Calculated properties

Compound; Case; Functional; Shortest adsorbate–surface N–Ta distance [Å]; Shortest adsorbate–surface Hf–C distance [Å]; Largest change in Hf-N bond length on adsorption [Å]; Largest change in C-N bond length on adsorption [Å]; Largest change in C-H bond length on adsorption [Å]
Hf(NMe2)4/TaC(100), bare surface; adsorbed as the whole molecule, 0.78 per square nanometre; r²SCAN+rVV10; 2.31; 2.34; 0.203; 0.028; -0.011